Within r2SCAN+rVV10, a single Mn atom adsorbed on the Ir(111) surface at a biaxial tensile strain of 3% is found to have a minimum adatom–Ir distance in the ground-state adsorption geometry of 2.52 Å, an adatom height at the lowest-energy site, relative to the outermost atom of the clean surface of 1.87 Å, a q<sub>Bader</sub> at the most stable adsorption site of 0.81 e, a size of the adatom's Hirshfeld spin moment at its lowest-energy binding site of 4.40 μ_B and an energy in the hcp hollow less that in the fcc hollow of -0.115 eV.